Calculated properties

Formula  System  Method  Remark  Result
polar orthorhombic (Pca21) ZrO2 with Mg on 3.12% of the cation sites and compensating vacancies on 1.56% of the O sites  (111) film at +1% biaxial strain, one quasi-random Zr31MgO63 cell, single domain, axis 1 the long one and 3 along the polarization as counted from fluorite  DFT (PBEsol)  not checked against measurements  piezoelectric tensor component e33 -1.28 C/m2; piezoelectric tensor component e31 -1.68 C/m2; piezoelectric tensor component e32 -1.75 C/m2; piezoelectric tensor component e15 -0.29 C/m2; piezoelectric tensor component e24 0.77 C/m2
wurtzite GaN with Ca on 16.7% of the cation sites and Hf on 16.7% of the cation sites  stress-free, one quasi-random Ga32Ca8Hf8N48 cell, single domain  DFT (PBEsol)  not checked against measurements  piezoelectric tensor component e33 1.39 C/m2; piezoelectric tensor component e31 -0.56 C/m2; piezoelectric tensor component e15 -0.29 C/m2; clamped-film piezoelectric coefficient e31,f -1.28 C/m2
wurtzite ZnO  stress-free, single domain  HSE06 hybrid DFT  -  piezoelectric tensor component e33 1.16 C/m2; piezoelectric tensor component e31 -0.57 C/m2; piezoelectric tensor component e15 -0.44 C/m2; clamped-film piezoelectric coefficient e31,f -1.13 C/m2
wurtzite-type AlN with strontium substituted on 25% and titanium on 25% of the cation sites  zero stress, one Al24Sr12Ti12N48 special quasirandom structure (SQS), single-domain  DFT (PBEsol)  not checked against measurements  piezoelectric tensor component e33 1.70 C/m2; piezoelectric tensor component e31 -0.31 C/m2; piezoelectric tensor component e15 -0.30 C/m2; clamped-film piezoelectric coefficient e31,f -1.22 C/m2
polar orthorhombic Hf0.5Zr0.5O2 with Ti substituting for 12.5% of the cations  one Hf14Zr14Ti4O64 quasi-random supercell as a single-domain (001) film, equibiaxial strain of 0%, Voigt axes set with 1 on the long axis and 3 on the polarization vector counted from the fluorite structure  r2SCAN+rVV10  not checked against measurements  piezoelectric tensor component e33 -2.24 C/m2; piezoelectric tensor component e31 -3.50 C/m2; piezoelectric tensor component e32 -2.57 C/m2; piezoelectric tensor component e15 -0.52 C/m2; piezoelectric tensor component e24 0.68 C/m2
wurtzite AlN with 2.08% of the anions replaced by P  fully relaxed Al48PN47 supercell, single-domain  DFT (PBEsol)  not checked against measurements  piezoelectric tensor component e33 1.58 C/m2; piezoelectric tensor component e31 -0.62 C/m2; piezoelectric tensor component e15 -0.34 C/m2; clamped-film piezoelectric coefficient e31,f -1.10 C/m2
oxygen-deficient ferroelectric o-phase ZrO2 (Pca2_1), uncompensated, O-site vacancy fraction 1.56%  cell and ions relaxed to zero stress, Zr32O63 cell, single-domain state, 1 along the long axis, 3 along P measured from the fluorite phase  DFT-LDA  not checked against measurements  piezoelectric tensor component e33 -1.99 C/m2; piezoelectric tensor component e31 -1.14 C/m2; piezoelectric tensor component e32 -1.70 C/m2; piezoelectric tensor component e15 -0.17 C/m2; piezoelectric tensor component e24 0.76 C/m2
polar orthorhombic (Pca21) HfO2 with Gd on 6.25% of the cation sites, Ti on 3.12% of the cation sites and compensating vacancies on 1.56% of the O sites  stress-free, one quasi-random Hf29Gd2TiO63 cell, single domain, axis 1 the long one and 3 along the polarization as counted from fluorite  r2SCAN meta-GGA  not checked against measurements  piezoelectric tensor component e33 -1.20 C/m2; piezoelectric tensor component e31 -2.01 C/m2; piezoelectric tensor component e32 -1.44 C/m2; piezoelectric tensor component e15 -0.26 C/m2; piezoelectric tensor component e24 0.66 C/m2
Gd,Nb-codoped polar orthorhombic HfO2 (Pca2₁) with 6.25% Gd and 6.25% Nb on the cation sites  fully relaxed (zero stress), one Hf28Gd2Nb2O64 SQS realization, single ferroelectric domain, Voigt axes 1 ∥ long lattice vector and 3 ∥ P counted from fluorite  DFT-LDA  not checked against measurements  piezoelectric tensor component e33 -1.56 C/m2; piezoelectric tensor component e31 -1.37 C/m2; piezoelectric tensor component e32 -1.42 C/m2; piezoelectric tensor component e15 -0.17 C/m2; piezoelectric tensor component e24 0.77 C/m2
Sr-doped polar orthorhombic Hf0.5Zr0.5O2 (Pca2₁) with Sr on 3.12% of cation sites and charge-compensating vacancies on 1.56% of O sites  fully relaxed (zero stress), one Zr16Hf15SrO63 SQS realization, single ferroelectric domain, Voigt axes 1 ∥ long lattice vector and 3 ∥ P counted from fluorite  r2SCAN meta-GGA  not checked against measurements  piezoelectric tensor component e33 -1.32 C/m2; piezoelectric tensor component e31 -1.71 C/m2; piezoelectric tensor component e32 -1.71 C/m2; piezoelectric tensor component e15 -0.30 C/m2; piezoelectric tensor component e24 0.60 C/m2
Ni-doped polar orthorhombic HfO2 (Pca2₁) with Ni on 9.38% of cation sites and charge-compensating vacancies on 4.69% of O sites  fully relaxed (zero stress), one Hf29Ni3O61 SQS realization, single ferroelectric domain, Voigt axes 1 ∥ long lattice vector and 3 ∥ P counted from fluorite  HSE06 hybrid DFT  not checked against measurements  piezoelectric tensor component e33 -0.73 C/m2; piezoelectric tensor component e31 -0.66 C/m2; piezoelectric tensor component e32 -0.69 C/m2; piezoelectric tensor component e15 0.00 C/m2; piezoelectric tensor component e24 0.85 C/m2
wurtzite GaN with In on 8.33% of the cation sites  (0001) film at -1% biaxial strain, one quasi-random Ga44In4N48 cell, single domain  r2SCAN meta-GGA  not checked against measurements  piezoelectric tensor component e33 0.67 C/m2; piezoelectric tensor component e31 -0.53 C/m2; piezoelectric tensor component e15 -0.35 C/m2; clamped-film piezoelectric coefficient e31,f -0.70 C/m2
wurtzite AlN with Mg on 12.5% of the cation sites and Zr on 12.5% of the cation sites  stress-free, one quasi-random Al36Mg6Zr6N48 cell, single domain  DFT (PBEsol)  not checked against measurements  piezoelectric tensor component e33 2.58 C/m2; piezoelectric tensor component e31 -0.78 C/m2; piezoelectric tensor component e15 -0.30 C/m2; clamped-film piezoelectric coefficient e31,f -2.16 C/m2
wurtzite Al0.67Sc0.33N with In on 2.08% of the cation sites  stress-free, one quasi-random Al31Sc16InN48 cell, single domain  DFT (PBEsol)  not checked against measurements  piezoelectric tensor component e33 2.64 C/m2; piezoelectric tensor component e31 -0.76 C/m2; piezoelectric tensor component e15 -0.26 C/m2; clamped-film piezoelectric coefficient e31,f -2.64 C/m2
gadolinium-doped wurtzite GaN (16.7% of cation sites)  (0001) film, -3% biaxial strain, one Ga40Gd8N48 SQS, single-domain  r2SCAN meta-GGA  not checked against measurements  piezoelectric tensor component e33 0.49 C/m2; piezoelectric tensor component e31 -0.67 C/m2; piezoelectric tensor component e15 -0.54 C/m2; clamped-film piezoelectric coefficient e31,f -0.85 C/m2
La,P-codoped polar orthorhombic Hf0.5Zr0.5O2 (Pca2₁) with 6.25% La and 6.25% P on the cation sites  fully relaxed (zero stress), one Hf14Zr14La2P2O64 SQS realization, single ferroelectric domain, Voigt axes 1 ∥ long lattice vector and 3 ∥ P counted from fluorite  r2SCAN meta-GGA  not checked against measurements; the polar phase is strongly distorted; a more distorted form of the stress-free polar phase is lower; functionals disagree widely  piezoelectric tensor component e33 -0.34 C/m2
wurtzite-type Al0.75Sc0.25N with calcium substituted on 2.08% and silicon on 2.08% of the cation sites  zero stress, one Al34Sc12SiCaN48 special quasirandom structure (SQS), single-domain  r2SCAN meta-GGA  not checked against measurements  piezoelectric tensor component e33 2.08 C/m2; piezoelectric tensor component e31 -0.66 C/m2; piezoelectric tensor component e15 -0.29 C/m2; clamped-film piezoelectric coefficient e31,f -1.68 C/m2
Y-doped polar orthorhombic HfO2 (Pca2₁) with Y on 6.25% of cation sites and charge-compensating vacancies on 1.56% of O sites  one Hf30Y2O63 quasi-random supercell as a single-domain (111) film, equibiaxial strain of +3%, Voigt axes set with 1 on the long axis and 3 on the polarization vector counted from the fluorite structure  DFT-LDA  not checked against measurements; functionals disagree widely  piezoelectric tensor component e33 -1.62 C/m2
wurtzite-type AlN with calcium substituted on 16.7% and titanium on 16.7% of the cation sites  (0001) film, -1% biaxial strain, one Al32Ca8Ti8N48 SQS, single-domain  DFT (PBEsol)  not checked against measurements  piezoelectric tensor component e33 1.41 C/m2; piezoelectric tensor component e31 -0.67 C/m2; piezoelectric tensor component e15 -0.37 C/m2; clamped-film piezoelectric coefficient e31,f -1.35 C/m2
Gd-doped polar orthorhombic HfO2 (Pca2₁) with Gd on 6.25% of cation sites and charge-compensating vacancies on 1.56% of O sites  one Hf30Gd2O63 quasi-random supercell as a single-domain (111) film, equibiaxial strain of -2%, Voigt axes set with 1 on the long axis and 3 on the polarization vector counted from the fluorite structure  r2SCAN+rVV10  not checked against measurements  piezoelectric tensor component e33 -1.72 C/m2; piezoelectric tensor component e31 -1.02 C/m2; piezoelectric tensor component e32 -1.50 C/m2; piezoelectric tensor component e15 -0.12 C/m2; piezoelectric tensor component e24 0.69 C/m2
Sr-doped polar orthorhombic Hf0.5Zr0.5O2 (Pca2₁) with Sr on 3.12% of cation sites and charge-compensating vacancies on 1.56% of O sites  one Zr16Hf15SrO63 quasi-random supercell as a single-domain (001) film, equibiaxial strain of +1%, Voigt axes set with 1 on the long axis and 3 on the polarization vector counted from the fluorite structure  r2SCAN meta-GGA  not checked against measurements  piezoelectric tensor component e33 -1.66 C/m2; piezoelectric tensor component e31 -2.41 C/m2; piezoelectric tensor component e32 -1.86 C/m2; piezoelectric tensor component e15 -0.46 C/m2; piezoelectric tensor component e24 0.50 C/m2
wurtzite-type Al0.75Sc0.25N with zinc substituted on 8.33% and hafnium on 8.33% of the cation sites  zero stress, one Al28Sc12Hf4Zn4N48 special quasirandom structure (SQS), single-domain  r2SCAN+rVV10  not checked against measurements  piezoelectric tensor component e33 2.57 C/m2; piezoelectric tensor component e31 -0.72 C/m2; piezoelectric tensor component e15 -0.27 C/m2; clamped-film piezoelectric coefficient e31,f -2.38 C/m2
Ge-doped wurtzite AlN with Ge on 12.5% of cation sites and charge-compensating vacancies on 4.17% of cation sites  zero stress, one Al40Ge6N48 special quasirandom structure (SQS), single-domain  DFT-LDA  not checked against measurements  piezoelectric tensor component e33 1.61 C/m2; piezoelectric tensor component e31 -0.61 C/m2; piezoelectric tensor component e15 -0.37 C/m2; clamped-film piezoelectric coefficient e31,f -1.09 C/m2
polar orthorhombic (Pca21) ZrO2 with La on 12.5% of the cation sites and compensating vacancies on 3.12% of the O sites  (111) film at 0% biaxial strain, one quasi-random Zr28La4O62 cell, single domain, axis 1 the long one and 3 along the polarization as counted from fluorite  DFT (PBEsol)  not checked against measurements; the polar phase is strongly distorted  piezoelectric tensor component e33 -0.25 C/m2; piezoelectric tensor component e31 -0.01 C/m2; piezoelectric tensor component e32 -0.57 C/m2; piezoelectric tensor component e15 0.17 C/m2; piezoelectric tensor component e24 0.83 C/m2
polar orthorhombic (Pca21) HfO2 with Zr on 25% of the cation sites, with the dopants filling adjacent cation planes in turn, normal to the polar phase's a axis  stress-free, Hf24Zr8O64 cell, single domain, axis 1 the long one and 3 along the polarization as counted from fluorite  r2SCAN meta-GGA  not checked against measurements  piezoelectric tensor component e33 -1.33 C/m2; piezoelectric tensor component e31 -1.84 C/m2; piezoelectric tensor component e32 -1.56 C/m2; piezoelectric tensor component e15 -0.29 C/m2; piezoelectric tensor component e24 0.65 C/m2
Ga-doped polar orthorhombic Hf0.5Zr0.5O2 (Pca2₁) with Ga on 6.25% of cation sites and charge-compensating vacancies on 1.56% of O sites  one Hf15Zr15Ga2O63 quasi-random supercell as a single-domain (111) film, equibiaxial strain of -1%, Voigt axes set with 1 on the long axis and 3 on the polarization vector counted from the fluorite structure  r2SCAN+rVV10  not checked against measurements  piezoelectric tensor component e33 -1.65 C/m2; piezoelectric tensor component e31 -1.44 C/m2; piezoelectric tensor component e32 -1.86 C/m2; piezoelectric tensor component e15 -0.22 C/m2; piezoelectric tensor component e24 0.88 C/m2
polar orthorhombic Hf0.5Zr0.5O2 with Ti substituting for 6.25% of the cations  one Hf15Zr15Ti2O64 quasi-random supercell as a single-domain (111) film, equibiaxial strain of -2%, Voigt axes set with 1 on the long axis and 3 on the polarization vector counted from the fluorite structure  DFT (PBEsol)  not checked against measurements  piezoelectric tensor component e33 -1.86 C/m2; piezoelectric tensor component e31 -1.41 C/m2; piezoelectric tensor component e32 -1.82 C/m2; piezoelectric tensor component e15 -0.24 C/m2; piezoelectric tensor component e24 0.83 C/m2
polar orthorhombic (Pca21) Hf0.5Zr0.5O2 with Gd on 6.25% of the cation sites and compensating vacancies on 1.56% of the O sites  (001) film at +3% biaxial strain, one quasi-random Hf15Zr15Gd2O63 cell, single domain, axis 1 the long one and 3 along the polarization as counted from fluorite  DFT-LDA  not checked against measurements  piezoelectric tensor component e33 -2.37 C/m2; piezoelectric tensor component e31 -2.81 C/m2; piezoelectric tensor component e32 -2.00 C/m2; piezoelectric tensor component e15 -0.57 C/m2; piezoelectric tensor component e24 0.43 C/m2
aluminum- and scandium-doped Pca2_1 Hf0.5Zr0.5O2 with the two dopants on 3.12% and 3.12% of the cation sites respectively and 1.56% of the O sites vacant for charge compensation  fully relaxed (zero stress), one Hf15Zr15AlScO63 SQS realization, single ferroelectric domain, Voigt axes 1 ∥ long lattice vector and 3 ∥ P counted from fluorite  r2SCAN meta-GGA  not checked against measurements  piezoelectric tensor component e33 -1.36 C/m2; piezoelectric tensor component e31 -1.98 C/m2; piezoelectric tensor component e32 -1.61 C/m2; piezoelectric tensor component e15 -0.28 C/m2; piezoelectric tensor component e24 0.69 C/m2
polar orthorhombic (Pca21) ZrO2 with Ca on 3.12% of the cation sites and Nb on 6.25% of the cation sites  stress-free, one quasi-random Zr29Nb2CaO64 cell, single domain, axis 1 the long one and 3 along the polarization as counted from fluorite  r2SCAN+rVV10  not checked against measurements  piezoelectric tensor component e33 -1.65 C/m2; piezoelectric tensor component e31 -1.85 C/m2; piezoelectric tensor component e32 -1.94 C/m2; piezoelectric tensor component e15 -0.25 C/m2; piezoelectric tensor component e24 0.79 C/m2
polar orthorhombic Hf0.5Zr0.5O2 with Si substituting for 6.25% of the cations  fully relaxed (zero stress), one Hf15Zr15Si2O64 SQS realization, single ferroelectric domain, Voigt axes 1 ∥ long lattice vector and 3 ∥ P counted from fluorite  DFT (PBEsol)  not checked against measurements  piezoelectric tensor component e33 -1.71 C/m2; piezoelectric tensor component e31 -2.01 C/m2; piezoelectric tensor component e32 -1.59 C/m2; piezoelectric tensor component e15 -0.38 C/m2; piezoelectric tensor component e24 0.80 C/m2
Y-doped polar orthorhombic Hf0.5Zr0.5O2 (Pca2₁) with Y on 6.25% of cation sites and charge-compensating vacancies on 1.56% of O sites  one Hf15Zr15Y2O63 quasi-random supercell as a single-domain (001) film, equibiaxial strain of +2%, Voigt axes set with 1 on the long axis and 3 on the polarization vector counted from the fluorite structure  r2SCAN+rVV10  not checked against measurements  piezoelectric tensor component e33 -1.99 C/m2; piezoelectric tensor component e31 -2.60 C/m2; piezoelectric tensor component e32 -1.86 C/m2; piezoelectric tensor component e15 -0.49 C/m2; piezoelectric tensor component e24 0.47 C/m2